Calculated properties

| Crystal | Case | Method | Remark | Result |
|---|---|---|---|---|
| bilayer of GaSe-type In2SSe (S-In-In-Se from the bottom) on InSe in AbbA CaaC stacking | site order bottom to top, uppercase = anion, coherently strained layers | DFT (LDA) | not checked against measurements | E − E(AbbA BccB) 1.28 meV per unit cell; vdW gap d_vdW (atomic plane to atomic plane) 2.825 Å; electrostatic potential step Δφ across the slab (vacuum above minus below) 112.9 mV; interlayer shear mode (SM) frequency for rigid layers 15.0 cm⁻¹; interlayer breathing mode of rigid layers 25.5 cm⁻¹ |
| parallel bilayer of InSe in AbbA AbbA stacking | with +4% biaxial strain applied, stacking notation starts at the bottom, capitals mark anions | DFT (LDA) | not checked against measurements | E − E(AbbA BccB) 109.66 meV per unit cell; vdW gap d_vdW (atomic plane to atomic plane) 3.716 Å |